Computed values

isolated slab with 6 metal-atom layers built from bulk P42/nmc ZrO2 in the (001) orientation, Miller indices referred to a 3.6 × 3.6 × 5.2 Å cell, clean surface / r2SCAN+rVV10 (remark: this method missed its lab check) / change from the bulk in the spacing between cation layers 1 and 2 (counted from the surface, mean of both faces): 1.7 % / change from the bulk in the spacing between cation layers 2 and 3 (counted from the surface, mean of both faces): 0.9 % / change from the bulk in the spacing between cation layers 3 and 4 (counted from the surface, mean of both faces): 0.6 %
vacuum-separated Hf0.5Zr0.5O2 (111) slab containing 5 cation planes and constructed from the non-centrosymmetric orthorhombic structure (space group Pca2_1), both faces modified, each with 1 × (2 Cl replacing one O) per 45 Å² cell, Hf and Zr occupying alternate planes, polar along c / r2SCAN+rVV10 (remark: not checked against measurements; it may have no barrier to the lower form; only metastable) / change from the bulk in the spacing between cation layers 1 and 2 (counted from the polarization's positive face): 1.0 % / change from the bulk in the spacing between cation layers 2 and 3 (counted from the polarization's positive face): 0.5 % / change from the bulk in the spacing between cation layers 3 and 4 (counted from the polarization's positive face): 0.9 % / change from the bulk in the spacing between cation layers 4 and 5 (counted from the polarization's positive face): 1.2 %
unsupported (111) nanosheet comprising 5 cationic layers of m-HfO2 (P21/c), each surface carrying 2 added H2O per 49 Å² / r2SCAN+rVV10 (remark: not checked against measurements) / change from the bulk in the spacing between cation layers 1 and 2 (counted from the surface, mean of both faces): 0.4 % / change from the bulk in the spacing between cation layers 2 and 3 (counted from the surface, mean of both faces): 0.2 %